DFT results

Calculations on the (110) surface of MgZn2O3 (Cmc21) (9.7 Å film) with HSE yield an ionisation energy of 6.9 eV.
With optB88-vdW, we obtain for the (110) surface plane of ordered InP0.5As0.5 (I-42d) (8.6 Å thick film) an ionisation energy of 5.1 eV.
Calculations on an isolated sheet of tetradymite-type Bi2Te2Se (R-3m) (number of layers: 1) with r²SCAN+D3(BJ) yield an ionisation energy of 5.6 eV.
Calculations on an isolated sheet of cadmium(II) chloride (R-3m) (layer count 4) with rev-vdW-DF2 yield an ionisation energy of 8.1 eV.